At the r²SCAN level, Zr<sub>3</sub>PdZn<sub>2</sub> (space group P4/mmm, no. 123) shows a density of states within about 0.4 eV of the Fermi level of 0.739 states/eV per atom.